a-InGaZnO (In:Ga:Zn = 1:4:1), O atom (bonded to 1 In and 3 Zn; 3.38 Å from the defect) at interstitial H (charge -1; as a hydroxyl; nearest metals Ga at 2.5 Å, Zn at 2.5 Å, Ga at 2.5 Å, Ga at 2.5 Å and Ga at 2.7 Å) by LAK on r2SCAN geometries (remark: such values missed their lab check; a learned potential made the glass; metals trap two of the electrons, and in HSE06 such forms are almost never as stable as charge +1; includes a lasting rearrangement of the glass) → oxygen-17 quadrupolar coupling C_Q 1.92 MHz